Simulation summary

At the DFT (r2SCAN) level, Y8Zn2S (C2/m) shows a resistivity times mean free path along worst axis of 189 ×10⁻¹⁶ Ω m².

At the DFT (r2SCAN) level, InNi3Y3 (Cmcm) shows a states at the Fermi level per eV per atom of its element (Y 4d) of 0.64, a states at the Fermi level per eV per atom of its element (Ni 3d) of 0.65, a states at the Fermi level per eV per atom of its element (In 5s) of 0.018 and a states at the Fermi level per eV per atom of its element (In 5p) of 0.73.